First-principles data

[r2SCAN on r2SCAN+rVV10 geometries] bare (110) face of RuAl, F atom (bonded to Al and Ru of the surface) of reacted SF4 (split into FS (on Ru), F (on Al) and 2 × F (on Al and Ru)), coverage 1.00 per nm² (remark: other products may be lower): ground-state partial charge on F from Bader analysis = -0.82 e, final-state Bader charge of F, including the core-hole charge = -0.10 e, number of electrons gained by the adsorbate on core-hole formation from Bader analysis, which overestimates the charge transfer = 0.40
[rev-vdW-DF2] single P-for-Sc substitution in the terminating Sc plane of ScSi(010), axes c < a < b, P relaxes off the site (remark: this method missed its lab check on pure metals; run without spin, though it may be magnetic; metastable, as the impurity lies over 1 eV lower away from the site): substitution energy of P for Sc (P referenced to gas-phase PH3 minus 3/2 H2, Sc to solid Sc) = 1.46 eV, segregation energy ΔE_seg referenced to a like site 4.8 Å beneath the surface (negative values favour this site) = -1.15 eV
[rev-vdW-DF2] the reaction MoF2* → MoF* + F* on Mo(110) precovered with 6.2 O per nm², 1.12 nm² cell (remark: the layer rearranges into a higher form than its reference, and a lower one may exist): Mo–F distance in the transition state, breaking bond = 2.64 Å, magnitude of the TS imaginary frequency with the slab atoms held fixed = 157 1/cm, transition-state net Bader charge of the adsorbate = -0.29 e, ΔZPE‡ (forward) = -0.02 eV
[r²SCAN] amorphous Ga2O3 (a-Ga2O3), Ga atom (bonded to 4 O; to 5 O without the defect; 2.25 Å from the defect) at an O vacancy (charge 0; the missing O was bonded to 3 Ga; nearest metals Ga at 1.5 Å, Ga at 1.6 Å, Ga at 2.2 Å, Ga at 3.4 Å and Ga at 3.5 Å) (remark: such values missed their lab check; a learned potential made the glass; the sign means little, as η is near 1): C_Q(⁷¹Ga) = 19.5 MHz, η (EFG) = 0.98
[r2SCAN on r2SCAN+rVV10 geometries] bare Ge(100), with buckled dimers (p(2×2)), Hf atom (in C6H18HfN3; bonded to 3 N, and to 2 Ge of the surface) of the adsorbed product of the step Hf(NMe2)4 → Hf(NMe2)3* + NMe2*, coverage 0.78 per nm² (remark: the product may have lower forms): ground-state partial charge on Hf from Bader analysis = 2.13 e
[HSE] α-quartz silicon(IV) oxide, carbon dopant on an oxygen site paired with a germanium dopant on a silicon site, charge -1, spin 1/2, about C1 symmetry, nucleus: O with 2 Si at 1.60 to 1.65 Å, 2.81 Å from the atom with the most spin: principal component of A(¹⁷O) with the smallest absolute value = -2.87 MHz, ¹⁷O A-tensor eigenvalue of intermediate magnitude = -3.04 MHz, largest-magnitude principal value of the ¹⁷O hyperfine tensor = -18.1 MHz, A_iso^core(¹⁷O) = 3.87 MHz
[harmonic transition-state theory on optB88-vdW//rev-vdW-DF2] Mo(NH2)Br* decomposition to Mo(NH)Br* + H* over Mo/N-terminated β-Mo2N(001) (remark: the same calculation in rev-vdW-DF2 missed its lab check on barriers): log10 of the reverse reaction rate per site in s⁻¹ at unit coverages and 300 °C = 1.8
[transition-state theory on rev-vdW-DF2//r2SCAN+rVV10] a-Si3N4 slab terminated by NH2 (4.3 nm⁻²) and NH (4.3 nm⁻²), reaction N-H* + SiMe2(nOct)(NMe2) → N-SiMe2(nOct)* + HNMe2 (SiMe2(nOct)(NMe2) = (dimethylamino)dimethyl(octyl)silane), 2.33 nm² cell, gas at 10 Pa (remark: this method missed its lab check on sticking probabilities; its edge-sharing tetrahedra may be unusually reactive; one patch of a glass that a learned potential made; the slab has a lower form): log10 of the net rate per site in s⁻¹ at 150 °C, ignoring competing reactions = -11.5, log10 of the net rate per site in s⁻¹ at 250 °C, ignoring competing reactions = -10.2, log10 of the net rate per site in s⁻¹ at 350 °C, ignoring competing reactions = -9.4, log10 of the net rate per site in s⁻¹ at 450 °C, ignoring competing reactions = -8.8
[r2SCAN ΔSCF on r2SCAN+rVV10 geometries] clean CoSi2(111) surface with Si–Co–Si trilayer termination, C atom (in C8H21N2Si; bonded to 3 H and C; one of 4 alike) of reacted SiH2(NEt2)2 (split into C8H21N2Si (on Co and Si) and H (on Co)), coverage 0.91 per nm² (remark: not checked against measurements; other products may be lower): initial-state part of the C 1s shift (relative to C bonded to 3 H and C in gaseous SiH2(NEt2)2, after adding the adsorbate-free surface's work function) = 1.91 eV
[LAK on r2SCAN geometries] amorphous In-Zn mixed oxide with a molar In-to-Zn ratio of 5:1, O atom (bonded to 3 In and 1 Zn at 2.04 to 2.17 Å), defect-free, quenched sample 1 (remark: such values missed their lab check; a learned potential made the glass): nuclear quadrupole coupling constant C_Q of ¹⁷O = 1.71 MHz
[a collision-limit estimate on r2SCAN-D4//PBE0-D3(BJ)] gas-phase reaction BiMe2(NHMe) → BiMe2 + NHMe (remark: not checked against measurements): log10 of an upper bound on the high-pressure rate constant in s⁻¹ at 200 °C = -1.7, log10 of an upper bound on the high-pressure rate constant in s⁻¹ at 300 °C = 1.8, log10 of an upper bound on the high-pressure rate constant in s⁻¹ at 400 °C = 4.3
[LC-ωPBE-D3(BJ)/SMD//B3LYP-D4] F⁻-induced Ge–Si bond scission in the SiGe model cluster Ge(GeH3)2(OH)-SiH3 in water, 3 further explicit waters, etchant at 1 mol/L, direct path with no adduct (remark: this method missed its lab check): Gibbs free energy of the reactant complex relative to the separated reactants at 25 °C = 29.0 kJ/mol, relative Gibbs energy ΔG of the intermediate (bond cleaved, incoming group bound to the central atom, 25 °C, separated reactants as zero) = 152.9 kJ/mol, ΔG of TS2 vs. separated reactants (H transfer, 25 °C) = 155.8 kJ/mol, ΔG_PC relative to isolated reactants (T = 25 °C) = 49.8 kJ/mol
[r²SCAN] amorphous In-Zn mixed oxide with a molar In-to-Zn ratio of 1:1, In atom (bonded to 5 O; 2.65 Å from the defect) at interstitial H (charge -1; as a hydroxyl; nearest metals In at 2.6 Å, In at 2.7 Å, In at 2.7 Å, Zn at 2.9 Å and Zn at 3.1 Å) (remark: such values missed their lab check, which had only other elements; a learned potential made the glass; metals trap two of the electrons, and in HSE06 such forms are almost never as stable as charge +1; includes a lasting rearrangement of the glass; the sign means little, as η is near 1): ¹¹⁵In nuclear quadrupole coupling constant (C_Q) = -211 MHz, η (EFG) = 0.98
[PBEsol ΔSCF on r2SCAN+rVV10 geometries] bare cubic TaN(100), distorted, C atom (bonded to 3 H and C; one of 2 alike) of intact adsorbed acetylacetone (enol), coverage 0.65 per nm² (remark: its lab check passed, but had no case like this; the thin slab distorts; the surface is metastable, as it has a lower form; the slab is probably too thin, so it may be 0.4 eV off; at best metastable, as a reacted form is lower): C 1s core-level binding energy (CLBE, Fermi-level reference, aligned to one measured peak) = 285.21 eV
[transition-state theory on RPBE with r2SCAN+rVV10's prefactor] single molybdenum atom on the (100) face of copper (remark: the same calculation in r2SCAN+rVV10 missed its lab check on barriers; the prefactor is assumed, and may be tenfold off): surface exchange rate per path for the adatom at 25 °C = 3.5 s⁻¹, surface exchange rate per path for the adatom at 100 °C = 850 s⁻¹, surface exchange rate per path for the adatom at 250 °C = 450000 s⁻¹, surface exchange rate per path for the adatom at 400 °C = 1.4e+07 s⁻¹
[B2GP-PLYP-D3(BJ)//ωB97X-D3(BJ)] gas-phase ion-pair formation e⁻ + tBuI → CH3CICH3⁺ + CH3⁻ + e⁻, parent molecule: tert-butyl iodide (remark: not checked against measurements): thermochemical reaction threshold ΔE(0 K) = 10.74 eV
[LAK on r2SCAN geometries] Be-doped GaAs (F-43m, 3.4×10²⁰ cm⁻³, 1.56% of Ga sites substituted), periodic array of neutral dopants, at the undoped r2SCAN lattice, no spin-orbit coupling (remark: not checked against measurements): depth of the Fermi level below the VBM (pristine host, same hole density, compensating jellium) = 0.141 eV
[HSE06 on r2SCAN geometries] amorphous InGaZnO4 (a-InGaZnO4), In atom (bonded to 6 O; 3.20 Å from the defect) at interstitial H (charge -1; as H on metal; nearest metals Ga at 1.6 Å, In at 2.5 Å, In at 2.8 Å, In at 3.1 Å and Ga at 3.2 Å) (remark: such values missed their lab check, which had only other elements; a learned potential made the glass; usually not the lowest form at this charge): ¹¹⁵In nuclear quadrupole coupling constant (C_Q) = -144 MHz
[LAK on r2SCAN geometries] amorphous Ga-Zn mixed oxide with a molar Ga-to-Zn ratio of 1:5, O atom (neighbours Ga at 1.98 Å (which has 5 O), Zn at 1.99 Å (4 O), Zn at 2.03 Å (5 O), Zn at 2.04 Å (5 O); 2.45 Å from the defect) at interstitial H (charge 0; as H on metal; nearest metals Zn at 1.7 Å, Zn at 1.8 Å, Zn at 3.0 Å, Zn at 3.1 Å and Zn at 3.3 Å) (remark: a learned potential made the glass; this form is never the stable one in HSE06): one-third of the trace of the ¹⁷O hyperfine tensor = -30.1 MHz, principal value of A(¹⁷O) with the smallest magnitude = -12.6 MHz, ¹⁷O hyperfine tensor eigenvalue of second-largest magnitude = -12.7 MHz, largest-magnitude principal value of the ¹⁷O hyperfine tensor = -65.1 MHz
[detailed balance with unit sticking on rev-vdW-DF2] surface-bound SiH2F2 on silicon-terminated NbSi2(10-12) (remark: this method missed its lab check on binding energies; some starts fell apart, so it may be short-lived): log₁₀ of the desorption rate coefficient in s⁻¹ at 200 °C = 8.2, log₁₀ of the desorption rate coefficient in s⁻¹ at 300 °C = 9.7, log₁₀ of the desorption rate coefficient in s⁻¹ at 400 °C = 10.8
[HSE] Se adatom on a freestanding InSe monolayer (remark: the same atoms are lower as another defect; such sites, shapes and spins missed their lab check): total magnetic moment (spin only) in charge state +2 = 0.0 Bohr magnetons, total magnetic moment (spin only) in charge state +1 = 1 Bohr magnetons, total magnetic moment (spin only) in charge state 0 = 0.0 Bohr magnetons, total magnetic moment (spin only) in charge state -1 = 1 Bohr magnetons
[rev-vdW-DF2//r2SCAN+rVV10] amorphous MoO3 slab with a surface OH density of 4.1 per nm², modeling the native oxide on molybdenum, reaction Mo(NtBu)2(NMe2)2 → Mo(NtBu)2(NMe2)* + NMe2* (Mo(NtBu)2(NMe2)2 = bis(tert-butylimido)bis(dimethylamido)molybdenum), 1.46 nm² cell (remark: r2SCAN+rVV10 missed its lab check on barriers; from a constrained structure, not a true saddle; one patch of a glass that a learned potential made): transition-state energy relative to the separated reactants = -0.66 eV
[r2SCAN+rVV10] Mo/graphene (single adatom) (remark: functionals disagree on its spin): adatom–C bond length (shortest) at the most stable site = 2.53 Å, vertical distance above the outermost atom of the clean surface, at the minimum-energy site = 2.59 Å, QTAIM (Bader) charge at the minimum-energy site = 0.24 e, size of the adatom's Hirshfeld spin moment at its lowest-energy binding site = 5.38 Bohr magnetons
[r2SCAN-D4//ωB97X-D3(BJ)] unimolecular gas-phase decomposition of Co(O2CH) to Co + O2CH (remark: not checked against measurements): bond strength (BDE, 0 K) = 3.67 eV
[rev-vdW-DF2] Mo(OH)* → MoO* + H* on the Si-terminated Mo3Si(110) surface (remark: the barrier may be too low, as DFT didn't follow the whole path): O–H distance in the transition state, breaking bond = 1.37 Å, magnitude of the TS imaginary frequency with the slab atoms held fixed = 1452 1/cm, transition-state net Bader charge of the adsorbate = 0.12 e, ΔZPE‡ (forward) = -0.13 eV
[transition-state theory on optB88-vdW//r2SCAN+rVV10] disordered RuO2 layer on Ru(0001), with 3.8 OH per nm² (a model of ruthenium's native oxide), reaction MoCl5 → MoCl4* + Cl* at a full inhibitor layer of acetic acid (bound by AcOH + OH* → C2H3O2* + H2O; 3.8 per nm²), 1.57 nm² cell, gas at 10 Pa (remark: not checked against measurements; its electronic state is in doubt; one patch of a glass that a learned potential made; other bonds change too; the product can fall back, so it assumes a further step that takes 1 s; with estimated vibrations): log10 of the net rate per site in s⁻¹ at 250 °C, ignoring competing reactions = 1.8, log10 of the net rate per site in s⁻¹ at 400 °C, ignoring competing reactions = -1.9, log10 of the net rate per site in s⁻¹ at 550 °C, ignoring competing reactions = -4.2
[transition-state theory on HSE06-D3(BJ)//r2SCAN+rVV10] OH-terminated a-WO3 (4.1 OH/nm²) as a model for tungsten native oxide, reaction O-H* + Ru(EtCp)2 → O-Ru(EtCp)* + EtCpH (Ru(EtCp)2 = bis(ethylcyclopentadienyl)ruthenium) at a full inhibitor layer of acetic acid (bound by AcOH + OH* → C2H3O2* + H2O; 3.4 per nm²), 1.46 nm² cell, gas at 10 Pa (remark: not checked against measurements; from a constrained structure, not a true saddle; one patch of a glass that a learned potential made; with estimated vibrations): log10 of the reverse rate constant in s⁻¹ at 250 °C = -2.6
[detailed balance with unit sticking on optB88-vdW//rev-vdW-DF2] N2O* on Rh(111) (remark: the same calculation in rev-vdW-DF2 missed its lab check on binding energies): log₁₀ of the desorption rate coefficient in s⁻¹ at 200 °C = 10.4, log₁₀ of the desorption rate coefficient in s⁻¹ at 300 °C = 11.4, log₁₀ of the desorption rate coefficient in s⁻¹ at 400 °C = 12.1
[a mean-field microkinetic model on RPBE//rev-vdW-DF2 (worse than guessing on published processes)] thermally activated (plasma-free) ALD of MoSi2 on tetragonal MoSi2(112) with Si termination, exposures in the order MoO2Cl2, SiHCl3, H2, doses: 10 Pa for 2 s then 100 Pa for 10 s then 100 Pa for 10 s, with 5 s purges (remark: this model missed its lab check; some by-products' volatility is assumed; saturation is unsure, as dense layers rebuild the surface; no growth of MoSi2, with solid SiO2 favoured; that may be false, as this functional puts deposition too far uphill; not yet steady): net areal density of Mo atoms added per cycle at 100 °C = 0.00 atoms/nm², net areal density of Si atoms added per cycle at 100 °C = 0.00 atoms/nm², net areal density of Mo atoms added per cycle at 200 °C = 0.00 atoms/nm², net areal density of Si atoms added per cycle at 200 °C = 0.00 atoms/nm², net areal density of Mo atoms added per cycle at 400 °C = 0.00 atoms/nm², net areal density of Si atoms added per cycle at 400 °C = -0.010 atoms/nm²
[r²SCAN] O vacancy in the near-interface region of amorphous Al2O3 on (001)-oriented bixbyite In2O3, 5.2 Å into the amorphous Al2O3 from interface 1, total charge +1, reaction: H in the O vacancy → the vacancy + H on a nearby anion (remark: one path at one site in one model; may include a change elsewhere in the stack; the products have a lower arrangement; not checked against measurements): barrier height for the reverse reaction = 0.14 eV, reaction energy = 2.42 eV
[HSE06 on r2SCAN geometries] amorphous mixed oxide of indium, gallium and zinc in the atomic proportions 3:1:1, O atom (bonded to 2 In, 1 Ga and 1 Zn at 1.98 to 2.20 Å), defect-free, quenched sample 1 (remark: such values missed their lab check; a learned potential made the glass): nuclear quadrupole coupling constant C_Q of ¹⁷O = -1.74 MHz
[HSE] an O vacancy with added 2 H near the interface of amorphous HfO2 on amorphous In2O3, 6.5 Å into the amorphous In2O3 from interface 1 (remark: one site in one model; a lower structure may be missing; includes a wider rearrangement of the stack; not checked against measurements): binding energy of 2 H relative to free atoms (positive = bound), in charge state +2 before and after = 5.58 eV